DFT results

formula, space group, case, theory, result
Hg₆Si₂O₇, "C2/m, #12", under uniaxial strain of -1.6% in the [100] direction, PBE+D3(BJ), longest distance from Si to its first shell of neighbours 1.659 Å; mean transverse strain 0.685 %
TaWSi₄, "Cmmm, #65", under uniaxial strain of -2.25% in the [001] direction, DFT-PBEsol, longest distance from Si to its first shell of neighbours 2.684 Å; mean transverse strain 0.312 %
C54 TiSi₂, -, -, DFT-PBEsol, longest distance from Si to its first shell of neighbours 2.767 Å
PtNiSi₂, "Pmn2₁, #31", under uniaxial strain of +2.4% in the [100] direction, DFT-PBEsol, longest distance from Si to its first shell of neighbours 2.769 Å; mean transverse strain -0.888 %
Ge₅Si₉, "C2, #5", biaxially strained by -0.8% in the (001) plane, DFT-PBE, longest distance from Si to its first shell of neighbours 2.424 Å; strain normal to the (001) plane 0.469 %
SnSi₃CGe₃, "Cm, #8", biaxially strained by +3% in the (001) plane, DFT-PBEsol, longest distance from Si to its first shell of neighbours 2.418 Å; strain normal to the (001) plane -1.997 %
ordered W₀.₅Mo₀.₅Si₂, "P2, #3", biaxially strained by +1.6% in the (010) plane, DFT-PBEsol, longest distance from Si to its first shell of neighbours 2.710 Å; strain normal to the (010) plane -0.773 %
ZrWSi2, Pmmm, at 6 GPa, DFT-r2SCAN, longest distance from Si to its first shell of neighbours 2.996 Å; change in volume -3.399 %
Si₂CN₄, "Aea2, #41", biaxially strained by +1.2% in the (001) plane, DFT-PBEsol, longest distance from Si to its first shell of neighbours 1.751 Å; strain normal to the (001) plane -0.644 %
SnSi₂O₆, "C2, #5", biaxially strained by -1.5% in the (001) plane, DFT-PBEsol, longest distance from Si to its first shell of neighbours 1.639 Å; strain normal to the (001) plane 0.612 %
RuNiSi₂, "P2₁, #4", under uniaxial strain of -0.8% in the [001] direction, DFT-PBEsol, longest distance from Si to its first shell of neighbours 2.910 Å; mean transverse strain 0.261 %
ordered WGe₀.₅Si₁.₅, "Pm, #6", under uniaxial strain of +1.5% in the [001] direction, DFT-r2SCAN, longest distance from Si to its first shell of neighbours 2.742 Å; mean transverse strain -0.212 %
HfSi₂N₄, "Cc, #9", under uniaxial strain of -3.6% in the [100] direction, DFT-PBE, longest distance from Si to its first shell of neighbours 1.915 Å; mean transverse strain 0.883 %
CoPt₂RuSi₄, "Pm, #6", under 4.5 GPa pressure, DFT-r2SCAN, longest distance from Si to its first shell of neighbours 2.845 Å; change in volume -2.083 %
ordered Ge₀.₆₂₅Si₀.₃₇₅, "Cm, #8", under uniaxial strain of +3% in the [100] direction, DFT-PBEsol, longest distance from Si to its first shell of neighbours 2.454 Å; mean transverse strain -0.497 %
TiTaGe₂Si₂, "F222, #22", under uniaxial strain of -0.75% in the [100] direction, DFT-r2SCAN, longest distance from Si to its first shell of neighbours 3.322 Å; mean transverse strain 0.116 %
HfMoSi, "Pnma, #62", biaxially strained by +4.5% in the (001) plane, DFT-PBEsol, longest distance from Si to its first shell of neighbours 2.861 Å; strain normal to the (001) plane -2.731 %
Si₂GeO₆, "C222, #21", biaxially strained by +3% in the (001) plane, DFT-PBE, longest distance from Si to its first shell of neighbours 1.634 Å; strain normal to the (001) plane -3.836 %
HfGeSi₂O₈, "Imm2, #44", biaxially strained by -2% in the (001) plane, DFT-PBEsol, longest distance from Si to its first shell of neighbours 1.946 Å; strain normal to the (001) plane 1.285 %
Pt2PdNiSi4, Pm, +1% biaxial strain in the (100) plane, DFT-PBEsol, longest distance from Si to its first shell of neighbours 2.719 Å; strain normal to the (100) plane -0.846 %
ordered Si₀.₅Sn₀.₅, "Imm2, #44", under uniaxial strain of +2% in the [100] direction, DFT-PBEsol, longest distance from Si to its first shell of neighbours 2.611 Å; mean transverse strain -0.457 %
CoPtSi2, Pmc21, +1.5% biaxial strain in the (001) plane, DFT-PBEsol, longest distance from Si to its first shell of neighbours 2.736 Å; strain normal to the (001) plane -1.117 %
TiGeSi, "F222, #22", under uniaxial strain of +3% in the [100] direction, DFT-PBEsol, longest distance from Si to its first shell of neighbours 2.881 Å; mean transverse strain -0.422 %
Ru₂CoNiSi₈, "P2/m, #10", under 3 GPa pressure, DFT-PBE, longest distance from Si to its first shell of neighbours 2.784 Å; change in volume -1.786 %